First-principles data

According to r2SCAN, a Ca-for-Si substitution in trinickel silicide (Pm-3m) has a Ca Bader charge of 1.12 e, a μ(Ca) of 0.01 Bohr magnetons, a relaxation volume of 11.5 Å^3 and a shortest calcium-nickel distance of 2.59 angstrom.

According to r2SCAN, a complex of a C-for-Al substitution and a Ca-for-Al substitution in sapphire (aluminium oxide) (charge 0, atom: Ca with 6 O at 2.06 to 2.32 Å and 1 C at 2.99 Å, part of the defect) has a ground-state q_Bader(Ca) of 1.51 e.